| Crystal | System | Functional | Remark | O 1s binding energy shift without final-state effects, relative to the O average in the defect-free film [eV] | ΔE_B(O 1s, initial state) with respect to the same site in the defect-free cell [eV] |
|---|---|---|---|---|---|
| amorphous form of InGaZnO4 | O atom (bonded to 1 In and 2 Ga; 2.76 Å from the defect) at an O vacancy holding two H (charge 0; as two H on metals; the missing O was bonded to 2 In and 1 Ga; nearest metals In at 2.0 Å, Ga at 2.0 Å, In at 2.9 Å, Ga at 3.6 Å and Ga at 3.9 Å) | DFT (r2SCAN) | not checked against measurements; a learned potential made the glass; includes a lasting rearrangement of the glass; with the core hole its sign may differ | -0.24 | -0.24 |